Computed values

Q: What does r²SCAN give for Co3GePdSi3 in R3, no. 146 (remark: doubtful: the average over energy may be far from the value at the Fermi level itself, and can even change the other way)?
A: The D(E) averaged from about 0.4 eV below to about 0.4 eV above E_F is 0.356 states/eV per atom.

Task: estimate the r²SCAN result for Cu_Pt in BaPtSb in P-6m2, no. 187 (1 in every 8 substituted) (remark: doubtful).
Answer: D(E) averaged from about 0.4 eV below to about 0.4 eV above E_F 0.462 states/eV per atom